Compound & System & Functional & Remark & log10(k$_{rev}$/s⁻¹) with zero-point energy correction at 125 °C & log10(k$_{rev}$/s⁻¹) with zero-point energy correction at 400 °C \\
\hline
N(Al)2(Ga) dangling-bond defect near the interfaces of SiO$_{2}$ with the polar faces of Al$_{0.25}$Ga$_{0.75}$N & 0.8 Å into the Al0.25Ga0.75N from interface 2, the N face, (000-1), of Al0.25Ga0.75N against SiO2, total charge 0, reaction: N• + H2 → N-H + H & HISS + transition-state theory with a kT/h prefactor & one path at one site in one model; not checked against measurements & 4.1 & 7.9 \\